Within transition-state theory on optB88-vdW//r2SCAN+rVV10 (no better than guessing on published processes), the initial uptake of RuO4 after the inhibitor HCOOH (100 Pa; a full layer wherever it stays) on clean TiN(100) versus amorphous SiO2 with a surface OH density of 4.1 per nm² (precursor at 10 Pa) (remark: r2SCAN+rVV10 missed its lab check on sticking probabilities; first steps on ideal surfaces, not a film's selectivity; one patch of a glass that a learned potential made; the slab has a lower form; this approach missed its lab check on selectivity; uptake on SiO2 is rough) is found to have a log10 of the uptake rate on TiN(100) over that on SiO2 (150 °C) of 3.8, a log10 of the uptake rate on TiN(100) over that on SiO2 (250 °C) of 3.0 and a log10 of the uptake rate on TiN(100) over that on SiO2 (350 °C) of 2.5.